DFT results

With HSE12, we obtain for YCuO3(100) surface (Pnma, No. 62) (film thickness 9.3 Å) (remark: doubtful: it includes the strain energy of another functional's geometry) a surface energy per unit area of 1.0 J/m².

Calculations on the (10-10) surface of AuAg2In (P-3m1) (13.1 Å film) with HSE06 (remark: doubtful: it includes the strain energy of another functional's geometry) yield a surface energy per unit area of 0.4 J/m².

Calculations on Fe2PdNi2(100) surface (P4/mbm, No. 127) (film thickness 10.1 Å) with MACE-MPA-0 (machine-learned potential) yield a surface energy per unit area of 2.0 J/m².

With PBEsol, we obtain for BaCuBiSe3(010) surface (P21/m, No. 11) (film thickness 10.4 Å) a surface energy per unit area of 0.5 J/m².

With HSE12s, we obtain for Sc4RhInGa2(10-10) surface (R-3m, No. 166) (film thickness 4.1 Å) (remark: doubtful: it includes the strain energy of another functional's geometry) a surface energy per unit area of 1.4 J/m².

With MACE-MPA-0+D3(BJ) (machine-learned potential), we obtain for RbTlS(11-20) surface (P3m1, No. 156) (film thickness 8.6 Å) a surface energy per unit area of 0.3 J/m².

Calculations on ordered Cd0.4Zn0.6S0.4Se0.6(100) surface (Imm2, No. 44) (film thickness 8.0 Å) with LDA (remark: doubtful: it includes the strain energy of another functional's geometry) yield a surface energy per unit area of 0.5 J/m².

With r2SCAN, we obtain for Ba2TiMnSe6(10-10) surface (P-3m1, No. 164) (film thickness 12.0 Å) (remark: not the ground state; doubtful: it includes the strain energy of another functional's geometry) a surface energy per unit area of 0.2 J/m².

With WC, we obtain for the (001) surface of ScNiP (Pnma) (14.0 Å film) (remark: doubtful: it includes the strain energy of another functional's geometry) a surface energy per unit area of 2.3 J/m².

With mBEEF, we obtain for TiTe4(110) surface (P4/mcc, No. 124) (film thickness 13.7 Å) (remark: doubtful: it includes the strain energy of another functional's geometry) a surface energy per unit area of 0.1 J/m².

Calculations on the (11-20) surface of CuGeAsSe (R3m) (5.9 Å film) with PBEsol yield a surface energy per unit area of 0.6 J/m².

Calculations on the (001) surface of Fe2Pt2Pd5 (C2/m) (7.8 Å film) with r2SCAN (remark: doubtful: it includes the strain energy of another functional's geometry) yield a surface energy per unit area of 1.9 J/m².

Calculations on Sc2RuPd(110) surface (P4/mmm, No. 123) (film thickness 4.6 Å) with PET-MAD-S 1.6 (machine-learned potential) yield a surface energy per unit area of 1.7 J/m².

Calculations on the (010) surface of Ba3Ga2Ge2 (Immm) (7.5 Å film) with HSE06 (remark: doubtful: it includes the strain energy of another functional's geometry) yield a surface energy per unit area of 0.8 J/m².

With r2SCAN, we obtain for RuGa2(001) surface (Fddd, No. 70) (film thickness 8.7 Å) a surface energy per unit area of 1.8 J/m².

Calculations on Sc3Zn2In(101) surface (P4/mmm, No. 123) (film thickness 9.5 Å) with TM (remark: doubtful: it includes the strain energy of another functional's geometry) yield a surface energy per unit area of 1.7 J/m².

With PET-OMat-S (machine-learned potential), we obtain for Pb3ZnSTe3(010) surface (Amm2, No. 38) (film thickness 11.8 Å) a surface energy per unit area of 0.2 J/m².

With r2SCAN+D3(BJ), we obtain for aragonite calcium carbonate(001) surface (film thickness 4.0 Å) a surface energy per unit area of 0.8 J/m². In the lab, CaCO3 (R-3c) shows a surface energy of 0.23 J/m² (experimental).

With HSE06, we obtain for HfZr2C3(10-10) surface (P-3m1, No. 164) (film thickness 14.2 Å) (remark: doubtful: it includes the strain energy of another functional's geometry) a surface energy per unit area of 4.1 J/m².

Calculations on the (0001) surface of Mg3La (P63/mmc) (7.9 Å film) with r2SCAN yield a surface energy per unit area of 0.8 J/m².

Calculations on the (100) surface of ZrInTe (I4/mmm) (4.0 Å film) with GAM (remark: doubtful: it includes the strain energy of another functional's geometry) yield a surface energy per unit area of 0.7 J/m².

With PBEsol, we obtain for Nb5In2(100) surface (C2/m, No. 12) (film thickness 9.9 Å) a surface energy per unit area of 2.1 J/m².

Calculations on the (110) surface of Zr2NbRh (P4/mmm) (4.7 Å film) with PBEsol yield a surface energy per unit area of 1.8 J/m².

Calculations on CaPt2GaSn(101) surface (P4/nmm, No. 129) (film thickness 7.9 Å) with r2SCAN yield a surface energy per unit area of 0.9 J/m².